DFT results

1. monoclinic Hf2 Mg3 N6 Ti1 (space group #12), (100)-oriented surface, 19.8 Å film: HSEsol electron affinity (EA) 2.60 eV